Calculated properties

am-InGaZnO4, O atom (bonded to 2 In, 1 Ga and 1 Zn; 3.07 Å from the defect) at interstitial H (charge -1; as a hydroxyl; nearest metals Zn at 2.6 Å, Zn at 2.7 Å, In at 2.7 Å, In at 2.9 Å and Zn at 3.4 Å)
functional: r²SCAN
remark: such values missed their lab check; a learned potential made the glass; it may ionize in a larger cell; metals trap two of the electrons, and in HSE06 such forms are almost never as stable as charge +1
quadrupole coupling C_Q of ¹⁷O: 2.32 MHz
field-gradient asymmetry η: 0.74